{"compound": "Ba2P", "space_group": "No. 58", "method": "r2SCAN+rVV10", "Ba quadrupolar asymmetry parameter ηQ": 1, "P quadrupolar asymmetry parameter ηQ": 0.48}
{"compound": "Ba3O12Ta4", "space_group": "No. 229", "method": "DFT (r2SCAN)", "reflection dip wavelength λ_dip [nm]": 600, "dip reflectance [%]": 0.0}
{"compound": "AuMgPd2", "space_group": "No. 123", "system": "Mössbauer signal from 197Au nuclei", "method": "DFT (r2SCAN)", "Mössbauer quadrupole splitting of gold [mm/s]": -1.09, "Vzz(Au) [×10²¹ V/m²]": -10.2, "Au quadrupolar asymmetry parameter ηQ": 0.00}
{"compound": "SbSi2Sr5", "space_group": "No. 140", "method": "DFT (r2SCAN)", "V/N [Å^3/atom]": 33.4}
{"compound": "Tb3FeGaS7", "space_group": "P63", "method": "DFT (r2SCAN)", "magnetic ordering temperature in the mean-field approximation with 4f moments omitted [K]": 278, "Curie-Weiss temperature ΘCW (4f moments not included) [K]": -283, "total magnon bandwidth W_mag [meV]": 37}
{"compound": "Cu2S", "space_group": "P43212", "method": "HSE06 with spin–orbit coupling", "ratio of electrical conductivity to relaxation time at 900 K without doping [×10¹⁸ per Ω m s]": 0.00027}
{"compound": "K3O8P2Tm", "space_group": "No. 11", "system": "at 300 K", "method": "DFT (r2SCAN)", "Γ_4ph as a percentage of Γ_total for heat-carrying phonons": 9}
{"compound": "BaNb2O11P2", "space_group": "No. 167", "system": "free holes", "method": "HSE06 with spin–orbit coupling", "remark": "The holes are so heavy that they may hop rather than move in bands, which the calculation assumes", "maximum PF/τ at room temperature [×10¹⁰ W/(m K² s)]": 6.8, "maximum PF/τ at 600 K [×10¹⁰ W/(m K² s)]": 9.7, "maximum PF/τ at 900 K [×10¹⁰ W/(m K² s)]": 11}
{"compound": "SrIrO3", "space_group": "R-3c", "method": "DFT (r2SCAN)", "ratio of bulk modulus to shear modulus": 2.78, "longitudinal sound velocity [km s⁻¹]": 5.63, "transverse sound velocity [km s⁻¹]": 2.78, "average sound speed v_avg [km s⁻¹]": 3.12, "T_Debye [K]": 402, "amorphous limit of the lattice thermal conductivity [W m⁻¹ K⁻¹]": 1.2}
{"compound": "Cr(110) on a rutile-type TiO2(110) substrate", "method": "r2SCAN+rVV10", "remark": "this method failed a lab check: a work of adhesion's change between two substrates", "interfacial cleavage energy [J m⁻²]": 1.90, "work of adhesion (capped at twice the metal surface energy) [J m⁻²]": 1.90, "wetting angle [degrees]": 113}
{"compound": "CoNiPtTi", "space_group": "No. 47", "method": "DFT (r2SCAN)", "Ni quadrupolar asymmetry parameter ηQ": 0.00}
{"compound": "B2BiFO4", "space_group": "No. 145", "system": "Pb dopant on a Bi site", "method": "r2SCAN with HSE06 band edges", "trap level Et − Ev (0/+1) [eV]": 1.31, "trap depth Ec − Et (0/+1) [eV]": 4.64}